First-principles data

| compound | space group | method | remark | r2SCAN electron mean free path at room temperature [nm] |
|---|---|---|---|---|
| CoPdAs4 (cobalt palladium arsenide) | P21/c | phonons alone in r2SCAN, at 300 K | - | 3.3 |
| Bi1 C1 Hf2 | R-3m | phonons alone in r2SCAN, at 300 K | - | 4.7 |
| Ba-Ag-Zn compound BaAgZn | P-6m2 | phonons alone in r2SCAN, at 300 K | - | 6.8 |
| 1T-TiTe2 | - | phonons alone in r2SCAN, at 300 K | relaxed again to a c axis 7% longer than its try's | 4.6 |
| ScPtSi (scandium platinum silicide) | Pnma | phonons alone in r2SCAN, at 300 K | - | 6.9 |
| Nb3Rh | Pm-3n | phonons alone in r2SCAN, at 300 K | - | 5.0 |
| Zr-Pd compound ZrPd2 | I4/mmm | phonons alone in r2SCAN, at 300 K | - | 9.7 |
| K3Pt4Cd4 | I-43m | phonons alone in r2SCAN, at 300 K | - | 8.2 |
| Y3ZrN4 | C2/m | phonons alone in r2SCAN, at 300 K | - | 12.1 |
| Au3Tl2Te2 (gold thallium telluride) | I213 | phonons alone in r2SCAN, at 300 K | - | 5.5 |
| Ru7B3 (ruthenium boride) | P63mc | phonons alone in r2SCAN, at 300 K | - | 1.4 |
| Sr-Pd-Cu compound Sr2PdCu | P21/m | phonons alone in r2SCAN, at 300 K | - | 16.9 |
| C15 LaNi2 | - | phonons alone in r2SCAN, at 300 K | - | 5.0 |
| Sc8HfN6 (scandium hafnium nitride) | R-3 | phonons alone in r2SCAN, at 300 K | - | 8.6 |
| Ti2NbSnN (titanium niobium tin nitride) | Cmcm | phonons alone in r2SCAN, at 300 K | - | 3.6 |
| Ti5GeSi2 | Cmcm | phonons alone in r2SCAN, at 300 K | - | 4.5 |
| Tb6ScS8 | Fm-3m | phonons alone in r2SCAN, at 300 K | - | 6.6 |
| Tm4Os7Ge6 | Im-3m | phonons alone in r2SCAN, at 300 K | - | 2.1 |
| Sc-Ni-Al compound Sc12Ni5Al | Immm | phonons alone in r2SCAN, at 300 K | - | 1.7 |
| Sc2MgO (scandium magnesium oxide) | R-3m | phonons alone in r2SCAN, at 300 K | - | 4.6 |
| Sc2HfSe4 (scandium hafnium selenide) | Cmmm | phonons alone in r2SCAN, at 300 K | - | 2.9 |
| BaPd5Ge3 | Cmcm | phonons alone in r2SCAN, at 300 K | - | 5.2 |
| Ho-In compound HoIn2 | Cmmm | phonons alone in r2SCAN, at 300 K | - | 8.6 |
| Ti3Si2 (titanium silicide) | P4/mbm | phonons alone in r2SCAN, at 300 K | - | 4.5 |